DFT results

At the r²SCAN level, an O atom (bonded to 4 In; 3.32 Å from the defect) at an O vacancy holding one H (charge -1; as H on metal; the missing O was bonded to 2 In and 1 Ga; nearest metals In at 1.8 Å, In at 2.2 Å, Ga at 2.9 Å, Ga at 3.2 Å and Ga at 3.2 Å) in non-crystalline In-Ga oxide of metal composition In:Ga = 2:1 (remark: not checked against measurements; a learned potential made the glass; it may ionize in a larger cell; metals trap two of the electrons, and in HSE06 such forms are almost never as stable as charge +1; without the cell's charged background, about 0.2 eV higher per unit of positive charge; with the core hole its sign may differ) shows an initial-state oxygen 1s core-electron binding energy minus its mean value in the film without defects of 0.03 eV and an O 1s BE shift (initial state only, same atom, defective minus pristine) of -0.07 eV. According to r2SCAN+rVV10, wurtzite ZnO with 2.08% uncompensated vacancies on the oxygen sublattice (fully relaxed Zn48O47 supercell, single-domain) (remark: not checked against measurements) has a piezoelectric coefficient e33 of 1.27 C m⁻², a piezoelectric coefficient e31 of -0.64 C m⁻², a piezoelectric coefficient e15 of -0.49 C m⁻² and a substrate-clamped piezoelectric coefficient (e31,f) of -1.29 C m⁻². At the r2SCAN on HSE06 geometries level, the (V_O + C_O) complex in hafnium zirconium oxide HfZrO4 [Pc, monoclinic] (polar orthorhombic phase, Hf and Zr in alternate (001) planes, charge +1, spin 1/2, on the O site with 2 Hf and 2 Zr at a mean 2.19 Å and the O site with 2 Hf and 2 Zr at a mean 2.19 Å, about C1 symmetry, nucleus: Zr with 6 O at 2.06 to 2.28 Å and 1 C at 2.32 Å, 2.32 Å from the atom with the most spin) (remark: this charge is never the stable one; the isotropic part is numerically unsure by about 3 MHz; the isotropic part lacks core polarization; in a test radical the isotropic part was over 25% off the all-electron value) shows an a_iso(⁹¹Zr) of -41.6 MHz. According to HSE06-D3(BJ)//r2SCAN+rVV10, the reaction Cr* + NbF5(g) → [1 Nb in Cr's place, with 2 F adsorbed]* + CrF3(g) at a top Cr atom (originally bonded to 5 O) on clean Cr2O3(01-12) (surface unit cell of 1.32 nm²) (remark: not checked against measurements) has a reaction energy ΔE of the surface conversion of -0.06 eV. According to r2SCAN with semicore states, an O atom (bonded to 2 In, 1 Ga and 1 Zn at 2.00 to 2.12 Å) in amorphous mixed oxide of indium, gallium and zinc in the atomic proportions 1:2:1 (melt-quench model no. 2, without defects) (remark: such values missed their lab check; a learned potential made the glass) has a ¹⁷O quadrupolar coupling constant C_Q of -2.65 MHz. At the r²SCAN level, an O atom (bonded to 3 In; to 3 In and 1 Zn without the defect; 3.59 Å from the defect) at interstitial H (charge -1; as a hydroxyl; nearest metals Zn at 2.3 Å, Ga at 2.5 Å, In at 2.7 Å, In at 2.7 Å and In at 2.7 Å) in amorphous mixed oxide of indium, gallium and zinc in the atomic proportions 3:2:1 (remark: such values missed their lab check; a learned potential made the glass; it may ionize in a larger cell; metals trap two of the electrons, and in HSE06 such forms are almost never as stable as charge +1; includes a lasting rearrangement of the glass) shows a ¹⁷O quadrupolar coupling constant C_Q of 4.26 MHz and an asymmetry parameter η of the electric field gradient tensor of 0.70. At the B3LYP-D4/C-PCM level, the first intermediate in the aqueous cleavage of the Si-O bond of Si(OPO(OH)2)(OSiH3)2-OSiH3 (a cluster model of SiO2) by HF with H3O⁺ (3 further explicit waters, etchant at 1 mol/L, its parts already together, associative path; at this point: adduct) shows a r(Si–O_leaving) of 1.753 Å, an interatomic distance between Si and F in the new bond of 1.758 Å and an angle between the newly bound group and the leaving group at the reaction center of 177 °. According to CCSD(T)//ωB97X-D3(BJ), the gas-phase ligand-exchange reaction In(CH3)3 + AlH3 → InH(CH3)2 + AlH2(CH3) (remark: not checked against measurements) has an enthalpy change of the reaction at 298 K of -18.5 kJ/mol.